crystal; space group; case; functional; remark; result
Ca2Pd3Cu; R-3m, rhombohedral; same cell size and shape as Ca2Pd3Ag; WC; -; density of states within about 0.2 eV of the Fermi level 0.445 states/eV per atom
HfNb2Mo3; Cmmm, orthorhombic; -; WC; -; density of states within about 0.2 eV of the Fermi level 0.922 states/eV per atom
TiNiIrSn; I-4m2, tetragonal; same cell size and shape as TiIrRhSn; LDA+SOC; doubtful: the average over energy may be far from the value at the Fermi level itself, and can even change the other way; density of states within about 0.2 eV of the Fermi level 0.834 states/eV per atom
Zr2TiNi; P4mm, tetragonal; -; PBEsol; -; "density of states within about 0.2 eV of the Fermi level 0.980 states/eV per atom; mean Fermi velocity 2.518 10⁵ m/s; shear modulus (Hill average) 42.21 GPa; Young's modulus (Hill average) 113.7 GPa; elastic constant C11 195.8 GPa; elastic constant C12 76.88 GPa"
CrB-type yttrium monosilicide; -; uniaxially strained by -1.6% along [100]; PBEsol; -; "density of states within about 0.2 eV of the Fermi level 0.555 states/eV per atom; mean Fermi velocity 4.194 10⁵ m/s; energy relative to the unstrained cell 2.499 meV/atom; uniaxial stress, positive in tension -2.285 GPa"
LuAl2Si2; P-3m1, trigonal; biaxially strained by -0.8% in the (0001) plane; PBEsol; -; "density of states within about 0.2 eV of the Fermi level 0.302 states/eV per atom; energy relative to the unstrained cell 1.144 meV/atom; mean in-plane stress, positive in tension -1.285 GPa"
CaCoGeSi2; I4mm; -; AM05; -; density of states within about 0.2 eV of the Fermi level 0.376 states/eV per atom
PdPt2Sb2; R-3m, rhombohedral; -; MS1; -; density of states within about 0.2 eV of the Fermi level 0.349 states/eV per atom
B20 PtAl; -; biaxially strained by +1.6% in the (111) plane; PBEsol; -; "density of states within about 0.2 eV of the Fermi level 0.211 states/eV per atom; energy relative to the unstrained cell 6.929 meV/atom; mean in-plane stress, positive in tension 4.638 GPa"
CdHfZn; I4mm, tetragonal; -; r2SCAN; -; "density of states within about 0.2 eV of the Fermi level 0.510 states/eV per atom; mean Fermi velocity 5.649 10⁵ m/s; Drude plasma energy (mean over directions) 5.079 eV; Drude plasma energy (in the basal plane) 5.647 eV; Drude plasma energy (along c) 3.688 eV; resistivity times mean free path, ρλ (mean over directions) 12.02 10⁻¹⁶ Ω m²"
Zr2N; Pnnm, orthorhombic; -; vdW-DF-cx; -; density of states within about 0.2 eV of the Fermi level 0.522 states/eV per atom
Ta3Mo5; Fmmm; on the lattice of W3Mo5; r²SCAN+SOC; -; density of states within about 0.2 eV of the Fermi level 0.464 states/eV per atom